Simulation summary

At the DFT (r2SCAN) level, fluorine at the oxygen position (3-fold site) in SrCu₂O₃ in Cmmm (F doping level: 5.56%) shows a DOS near EF (about ±0.4 eV) of 0.307 states/eV per atom.
At the r2SCAN+SOC level, tungsten at the indium position in rock-salt indium monophosphide (W doping level: 6.25%) shows a DOS near EF (about ±0.4 eV) of 0.344 states/eV per atom.
According to hybrid DFT (HSE06), aluminum at the iridium position in A15 Nb₃Ir (1 in every 8 substituted) has a DOS near EF (about ±0.4 eV) of 0.525 states/eV per atom.
At the rMS-RPBEl level, a neutral copper vacancy defect (site 2 of 3) in AuCu₅Zn₂ in Pbam (32 atoms/cell) shows a DOS near EF (about ±0.4 eV) of 0.291 states/eV per atom.
At the hybrid DFT (HSE06) level, BaIr₂Ga₉ in P6/mmm shows a DOS near EF (about ±0.4 eV) of 0.144 states/eV per atom.
According to DFT (r2SCAN), a neutral magnesium antisite on the barium site in Ba₂MgAg₇ in P-4m2 (30 atoms/cell) has a DOS near EF (about ±0.4 eV) of 0.376 states/eV per atom.
At the DFT (r2SCAN) level, Mg₂ScZrAu₂Ag₂ in P-4m2 shows a DOS near EF (about ±0.4 eV) of 0.518 states/eV per atom.
According to DFT (r2SCAN), a neutral N vacancy (next to 2 Hf and 4 Zr) in HfZr3N2 in P-3m1 (36-atom cell) has a DOS near EF (about ±0.4 eV) of 0.663 states/eV per atom.
According to WC, a neutral niobium vacancy defect in NbAuAl in P6₃/mmc (36 atoms/cell) has a DOS near EF (about ±0.4 eV) of 0.705 states/eV per atom.
At the DFT (r2SCAN) level, lead at the aluminum position in Ac₂VAlO₆ in Fm-3m (1 in every 4 substituted) (remark: doubtful: the run may have ended in a false, metastable or unconverged electronic or spin state) shows a DOS near EF (about ±0.4 eV) of 0.314 states/eV per atom and a spin polarisation in the vicinity of the Fermi level of 99.78 %.
At the DFT (PBEsol) level, a neutral strontium vacancy defect (next to 3 Ca, 12 Rh and 1 Sr) in Sr₃CaRh₈ in Cm (36 atoms/cell) (remark: doubtful: the average over energy may be far from the value at the Fermi level itself, and can even change the other way) shows a DOS near EF (about ±0.4 eV) of 1.222 states/eV per atom.
At the r2SCAN+SOC level, corundum-type divanadium trioxide shows a DOS near EF (about ±0.4 eV) of 0.485 states/eV per atom, a largest local spin magnetic moment μ_spin of 1.903 μ_B and a maximum on-site orbital magnetic moment (absolute value) of 0.030 μ_B. In experiments on V2O3 (R-3c), the ordered moment is 1.2 μB (for V).
According to DFT (PBEsol), a neutral tellurium vacancy defect (site 2 of 2) in Y₆Sb₂AsTe₃ in P-1 (36 atoms/cell) has a DOS near EF (about ±0.4 eV) of 0.391 states/eV per atom.
According to r2SCAN+rVV10, CoAu₂CuSn₄ in P2/m has a DOS near EF (about ±0.4 eV) of 0.444 states/eV per atom.
According to DFT (LDA), Zn substituting for Co (site 5 of 5) in Co5Ag3 in P3m1 (5% Zn) (remark: doubtful: the cells may differ in a second way, such as a distortion that only some of them made, so their differences needn't come from the stated change) has a DOS near EF (about ±0.4 eV) of 0.966 states/eV per atom, a spin polarisation in the vicinity of the Fermi level of -61.77 %, a net spin magnetisation per cell of 30.69 μ_B and a largest local spin magnetic moment μ_spin of 1.685 μ_B.
At the r2SCAN+SOC level, tin at the germanium position (site 2 of 5) in Ge₅Si₂C₉ in P1 (1 in every 15 substituted) shows a DOS near EF (about ±0.4 eV) of 0.146 states/eV per atom.
At the DFT (PBEsol) level, a neutral cobalt vacancy defect (next to 9 Co and 3 Pd) in Co₃PtPd in R3m (35 atoms/cell) shows a DOS near EF (about ±0.4 eV) of 1.096 states/eV per atom, a spin polarisation in the vicinity of the Fermi level of -63.46 %, a net spin magnetisation per cell of 39.88 μ_B and a largest local spin magnetic moment μ_spin of 1.920 μ_B.
According to hybrid DFT (HSE06), Bi substituting for Cu in Ba2CuO3 in Immm (20% Bi) (remark: doubtful: the cells may differ in a second way, such as a distortion that only some of them made, so their differences needn't come from the stated change) has a DOS near EF (about ±0.4 eV) of 0.121 states/eV per atom.
At the PBEsol+U level, H substituting for O (next to 1 Cu) in Ca2CuO3 in Immm (16.7% H) (remark: doubtful: the average over energy may be far from the value at the Fermi level itself, and can even change the other way) shows a DOS near EF (about ±0.4 eV) of 0.235 states/eV per atom.
According to DFT (r2SCAN), manganese at the nickel position in Ni₂AgSn₄ in R-3m (1 in every 8 substituted) has a DOS near EF (about ±0.4 eV) of 0.372 states/eV per atom, a spin polarisation in the vicinity of the Fermi level of -4.48 %, a net spin magnetisation per cell of 2.869 μ_B and a largest local spin magnetic moment μ_spin of 3.364 μ_B.
According to hybrid DFT (HSE06), a neutral nitrogen vacancy defect (next to 1 Ga) in In₂Ga₂N₃As in R3m (32 atoms/cell) has a DOS near EF (about ±0.4 eV) of 0.104 states/eV per atom.
At the hybrid DFT (HSE06) level, a neutral lanthanum self-interstitial in La₄BiAsSe₂ in P2/m (32 atoms/cell) shows a DOS near EF (about ±0.4 eV) of 0.373 states/eV per atom.
At the hybrid DFT (HSE06) level, nitrogen at the carbon position in TiTaC₂ in I4₁/amd (1 in every 16 substituted) shows a DOS near EF (about ±0.4 eV) of 0.220 states/eV per atom.
At the AM05 level, UNi2P2 in I4/mmm shows a DOS near EF (about ±0.4 eV) of 1.353 states/eV per atom, a spin polarisation in the vicinity of the Fermi level of 38.16 % and a largest local spin magnetic moment μ_spin of 1.330 μ_B.